Simulation summary

formula, system, method, C-H distance in the transition state (breaking bond) [Å], magnitude of the transition state's imaginary frequency (rigid slab) [cm-1], net Bader charge on the adsorbate in the transition state [e], zero-point correction to the forward barrier [eV]
dissociation of adsorbed CH3OH into adsorbed CH2OH and H on (CH3)3CN-precovered Mo(110) (2.9 (CH3)3CN per nm²), 1.75 nm² cell, rev-vdW-DF2, 1.48, 1093, -0.41, -0.15
CH3CHCH(a) → CH2CHCH(a) + H(a) on the Rh(100) facet, -, rev-vdW-DF2, 1.44, 763, -0.22, -0.11